Computed values

La4Hf2TiO12 in R-3 was studied in PBEsol+U (remark: doubtful: it includes the strain energy of another functional's geometry), where its energy relative to the composition-weighted average of La4Ti3O12 and La4Hf3O12 in their R-3 forms equals 5.411 meV/atom.